Formula, Space group, Theory, Result
BaSrRhGe, R3m, r2SCAN+rVV10, layer thickness between outermost atomic planes 3.95 Å; layer strain upon isolation from the bulk 2.0 %; repeat distance per layer in the bulk 8.54 Å; shortest distance between atoms in adjacent layers 4.98 Å
P (elemental phosphorus), #10, r2SCAN+rVV10, layer thickness between outermost atomic planes 2.09 Å; repeat distance per layer in the bulk 5.44 Å; shortest distance between atoms in adjacent layers 3.38 Å
Sn2Te2Se, #166, r2SCAN+rVV10, layer thickness between outermost atomic planes 6.78 Å; layer strain upon isolation from the bulk 0.0 %; repeat distance per layer in the bulk 9.88 Å; shortest distance between atoms in adjacent layers 3.87 Å
Pd2VSe3, #11, r2SCAN+rVV10, layer thickness between outermost atomic planes 3.72 Å; repeat distance per layer in the bulk 6.01 Å; shortest distance between atoms in adjacent layers 3.35 Å
BaGe2Br6, C2/m, r2SCAN+rVV10, layer thickness between outermost atomic planes 5.59 Å; repeat distance per layer in the bulk 8.57 Å; shortest distance between atoms in adjacent layers 3.17 Å
SrBiS2F, #129, r2SCAN+rVV10, layer thickness between outermost atomic planes 10.66 Å; layer strain upon isolation from the bulk -0.2 %; repeat distance per layer in the bulk 13.91 Å; shortest distance between atoms in adjacent layers 3.37 Å
KVOBr4, C2, r2SCAN+rVV10, layer thickness between outermost atomic planes 3.44 Å; repeat distance per layer in the bulk 6.04 Å; shortest distance between atoms in adjacent layers 3.69 Å
Sn2O(C4O4)·H2O, #12, r2SCAN+rVV10, layer thickness between outermost atomic planes 5.40 Å; repeat distance per layer in the bulk 5.97 Å; shortest distance between atoms in adjacent layers 2.97 Å
Ba2Sc2P2O, #139, r2SCAN+rVV10, layer thickness between outermost atomic planes 6.22 Å; layer strain upon isolation from the bulk 0.0 %; repeat distance per layer in the bulk 10.49 Å; shortest distance between atoms in adjacent layers 5.07 Å
C6H8CdClO3P, #15, r2SCAN+rVV10, layer thickness between outermost atomic planes 14.13 Å; repeat distance per layer in the bulk 10.68 Å; shortest distance between atoms in adjacent layers 2.40 Å
AlSe (aluminium monoselenide), #160, r2SCAN+rVV10, layer thickness between outermost atomic planes 4.87 Å; layer strain upon isolation from the bulk 0.0 %; repeat distance per layer in the bulk 8.22 Å; shortest distance between atoms in adjacent layers 3.99 Å
MgGa2Br4, C2/m, r2SCAN+rVV10, layer thickness between outermost atomic planes 3.40 Å; repeat distance per layer in the bulk 5.39 Å; shortest distance between atoms in adjacent layers 3.50 Å
TiP2O6F2, #147, r2SCAN+rVV10, layer thickness between outermost atomic planes 6.14 Å; layer strain upon isolation from the bulk -0.9 %; repeat distance per layer in the bulk 6.33 Å; shortest distance between atoms in adjacent layers 2.93 Å
SrAl2Br8, #13, r2SCAN+rVV10, layer thickness between outermost atomic planes 5.30 Å; repeat distance per layer in the bulk 7.16 Å; shortest distance between atoms in adjacent layers 3.88 Å
SiAs2 (silicon diarsenide), #12, r2SCAN+rVV10, layer thickness between outermost atomic planes 3.32 Å; repeat distance per layer in the bulk 5.64 Å; shortest distance between atoms in adjacent layers 3.47 Å
Ba4Pt, Cmce, r2SCAN+rVV10, layer thickness between outermost atomic planes 4.97 Å; repeat distance per layer in the bulk 7.90 Å; shortest distance between atoms in adjacent layers 4.61 Å